Task: estimate the r²SCAN and PBEsol+U result for LaMnN2 in Pmmn, #59.
Answer: ε_∞ 12.5, ionic dielectric constant 29.4, real part of the refractive index 3.54, birefringence 0.226, reflectance in the transparent region below the gap 0.313 and electronic polarisability 10.2 Å³ per formula unit

Q: What does r²SCAN+U and HSE06 give for BaV4O8 in C2/m, #12 (remark: has imaginary modes)?
A: The ε_∞ is 4.28, the real part of the refractive index is 2.07, the birefringence is 0.633, the reflectance in the transparent region below the gap is 0.121, the electronic polarisability is 23.6 Å³ per formula unit and the highest longitudinal-optic (LO) polar mode frequency is 746 cm⁻¹.

Q: What does r2SCAN meta-GGA give for KLi6BiO6 in R-3m, #166?
A: The ε_∞ is 3.42, the ionic dielectric constant is 6.08, the real part of the refractive index is 1.85, the birefringence is 0.008, the reflectance in the transparent region below the gap is 0.089 and the electronic polarisability is 15.8 Å³ per formula unit.

Task: estimate the r²SCAN and r²SCAN+rVV10 result for BiSbF8 in P21/m.
Answer: ε_∞ 2.50, ionic dielectric constant 7.86, real part of the refractive index 1.58, birefringence 0.077, reflectance in the transparent region below the gap 0.051 and electronic polarisability 11.4 Å³ per formula unit

Q: What does HSE06 hybrid DFT give for BaPbGeO4 in P2_12_12_1, #19?
A: The ε_∞ is 3.70, the real part of the refractive index is 1.92, the birefringence is 0.028, the reflectance in the transparent region below the gap is 0.100 and the electronic polarisability is 13.8 Å³ per formula unit.

Q: What does HSE06 hybrid DFT give for La2Zr2O5Se2 in I4/mmm, #139?
A: The ε_∞ is 5.08, the real part of the refractive index is 2.25, the birefringence is 0.086, the reflectance in the transparent region below the gap is 0.148 and the electronic polarisability is 28.5 Å³ per formula unit.

Task: estimate the r2SCAN meta-GGA result for Ba3BP3O12 in Ibca, #73.
Answer: ε_∞ 2.68, ionic dielectric constant 6.79, real part of the refractive index 1.64, birefringence 0.031, reflectance in the transparent region below the gap 0.058 and electronic polarisability 24.3 Å³ per formula unit

Task: estimate the HSE06 hybrid DFT result for SrCaFe(PO4)2 in P-1, #2.
Answer: ε_∞ 2.81, real part of the refractive index 1.67, birefringence 0.028, reflectance in the transparent region below the gap 0.064 and electronic polarisability 14.8 Å³ per formula unit

Q: What does HSE06 hybrid DFT give for InSb(P2O7)2 in Pna2_1, #33?
A: The ε_∞ is 2.68, the real part of the refractive index is 1.64, the birefringence is 0.008, the reflectance in the transparent region below the gap is 0.058 and the electronic polarisability is 22.0 Å³ per formula unit.

Task: estimate the r²SCAN+U and HSE06 result for Sc7V9O24 in P1, #1.
Answer: ε_∞ 4.49, ionic dielectric constant 9.74, real part of the refractive index 2.12, birefringence 0.030, reflectance in the transparent region below the gap 0.129 and electronic polarisability 56.8 Å³ per formula unit

Task: estimate the HSE06 hybrid DFT result for Sr2BiInO6 in P2_1/c, #14.
Answer: ε_∞ 4.40, real part of the refractive index 2.10, birefringence 0.010, reflectance in the transparent region below the gap 0.126 and electronic polarisability 18.0 Å³ per formula unit

Q: What does HSE06 hybrid DFT give for cubic Na3Sb?
A: The ε_∞ is 8.36, the real part of the refractive index is 2.89, the birefringence is 0.000, the reflectance in the transparent region below the gap is 0.236 and the electronic polarisability is 17.4 Å³ per formula unit.